Simulation summary

Formula	Symmetry	Case	Functional	Result
intermetallic LaRhGa	-	(10-10)-oriented slab, around 12 Å in thickness, indices relative to the ordered structure's axes, outermost La exchanged for Y	r2SCAN meta-GGA	vacuum work function 3.06 eV
AgBGeO4	I-4	(100)-oriented surface, film thickness 12.1 Å	GGA-PBEsol	E_vac − E_CBM 3.98 eV